DFT results

As$_{6}$Mn$_{4}$S$_{3}$ (space group R3m), phosphorus-for-arsenic substitution (site 2 of 4), 1 out of 12 | AM05 (remark: doubtful: it includes the strain energy of another functional's geometry) | substitutional energy -0.38 eV
tin hafnium zirconium sulfide Sn$_{4}$Hf$_{3}$ZrS$_{12}$ (space group Pm) | PBEsol | computed band-gap energy 0.75 eV
intermetallic Sc$_{5}$Bi (space group Cmmm) | HISS | D(E) averaged from about 0.2 eV below to about 0.2 eV above E$_{F}$ 1.079 states/eV per atom
V2ZnN (space group R-3m), (11-20) surface, 8.6 Å film | optB88-vdW | D(E) averaged from about 0.2 eV below to about 0.2 eV above E$_{F}$ 0.724 states/eV per atom
Ge$_{2}$SiTi$_{3}$Zr$_{3}$ (space group P$\bar{6}$2m) | PET-MAD-S 1.6 (machine-learned potential) | atomic volume 18.2 A^3/atom
zircon-type ytterbium vanadate(100), 10.5 Å thick | PET-OMat-S (machine-learned potential) | γ$_{surf}$ 0.53 J/m²
Cd2Hg3S2Te3 (space group Cm) | SG4 | atomic volume 30.5 A^3/atom
InTe (indium(II) telluride) (space group R$\bar{3}$m), 2D sheet, thickness of 3 layers | optB86b-vdW | conduction-band effective mass 0.11 m0
As$_{2}$BiP$_{3}$Y$_{6}$ (space group C2) | PBEsol | heat of formation -1.49 eV/atom
BrCl$_{2}$RbSr(101) (space group P4/mbm), 9.4 Å thick | PBEsol | ionization energy 6.61 eV
SrZn2Al2 (space group I4/mmm), (100) surface, 8.4 Å film | PBEsol | γ$_{surf}$ 1.08 J/m²
InSbSeTe$_{2}$ (space group R3m), 2D sheet, layer count 1 | PBE0@PBE (remark: doubtful) | ionization energy 5.53 eV
intermetallic Sc$_{2}$ZrAl$_{6}$ (space group P6/mmm), neutral aluminum on the scandium site, 54-site supercell | r2SCAN | mean outward NN displacement Δr around the defect -0.066 Å | maximum host-atom displacement 0.154 Å
silver hafnium chloride Ag$_{2}$HfCl$_{6}$, lead-for-silver substitution in a sheet, 1 out of 8 | HSE06 | ionization energy 3.89 eV
intermetallic Ta$_{5}$Al$_{3}$ (space group Fmmm) | rev-vdW-DF2 | D(E) averaged from about 0.4 eV below to about 0.4 eV above E$_{F}$ 0.526 states/eV per atom
C$_{3}$Ge$_{2}$N$_{3}$Zr$_{8}$ (space group P$\bar{3}$m1), neutral carbon on the nitrogen site (site 1 of 2), vs. pure elements, 48 atoms/cell | r2SCAN | formation energy E$_{f}$ 1.37 eV